At the HSE06 level, the N vacancy paired with a Be atom occupying a Ga lattice site in Ga1 N1 (charge +1, spin 1/2, about C3v symmetry, nucleus: Ga with 4 N at 1.93 to 1.98 Å, 3.08 Å from the atom with the most spin, mean of 6 alike) (remark: this charge is never the stable one; rough, as it's sensitive to the k-mesh; the isotropic part lacks core polarization) shows an A_iso(⁶⁹Ga) of 24.3 MHz and a ⁶⁹Ga anisotropic hyperfine parameter b (A∥ = a + 2b) of 1.41 MHz.